Simulation summary

| Compound | Space group | Case | Functional | Remark | ¹H Fermi contact coupling [MHz] | T(¹H) (A∥ = A_iso + 2T) [MHz] | Local spin population from Voronoi analysis [electrons] |
|---|---|---|---|---|---|---|---|
| α-quartz SiO2 | P3221 | F on O's site next to interstitial H, charge -1, spin 1/2, about C1 symmetry, nucleus: H with 2 Si at 1.63 to 1.82 Å, part of the defect, 1.82 Å from the atom with the most spin | DD-PBE0 on HSE06 geometries | this charge is never the stable one | 409 | 3.20 | 0.240 |
| monoclinic HfO2 | P21/c | Al on Hf's site next to interstitial H, charge +1, spin 1/2, about C1 symmetry, nucleus: H with 1 O at 0.97 Å, part of the defect, 3.09 Å from the atom with the most spin | PBEsol on HSE06 geometries | a lower, rearranged state exists | -0.59 | 1.59 | 0.001 |
| 4H-SiC | - | complex of hydrogen in an interstitial position and antisite silicon on the carbon sublattice, 4H polytype, charge 0, spin 1/2, on the hexagonal site of C, about Cs symmetry, nucleus: H with 2 Si at 1.66 to 1.84 Å, part of the defect and with the most spin | DD-PBE0 on HSE06 geometries | this charge is never the stable one | 471 | 2.96 | 0.247 |